With DFT (r2SCAN), we obtain for tetragonal Al3Rh2Ta in P4/mmm, tetragonal a density of states within about 0.2 eV of the Fermi level of 0.330 states/eV per atom. With optB88-vdW, we obtain for orthorhombic CLa2Ru in Immm, orthorhombic a density of states within about 0.2 eV of the Fermi level of 0.890 states/eV per atom and a mean Fermi velocity of 3.531 10⁵ m/s. Calculations on orthorhombic AgBaCaZn in Amm2, orthorhombic with DFT (PBEsol) yield a density of states within about 0.2 eV of the Fermi level of 0.714 states/eV per atom, a mean Fermi velocity of 4.070 10⁵ m/s, a shear modulus (Hill average) of 11.07 GPa, a Young's modulus (Hill average) of 29.20 GPa, a Drude plasma energy (mean over directions) of 3.578 eV and a resistivity times mean free path, ρλ (mean over directions) of 19.46 10⁻¹⁶ Ω m². With hybrid DFT (HSE06), we obtain for tetragonal BiNd2O2 in I4/mmm, tetragonal a density of states within about 0.2 eV of the Fermi level of 0.814 states/eV per atom, a spin polarisation near the Fermi level of 85.40 % and a largest spin moment on one atom of 3.037 μB.